ordered In0.5Al0.5 (R-3m) | optB88-vdW (remark: without LO-TO splitting) | top zone-centre optical mode: 177 cm-1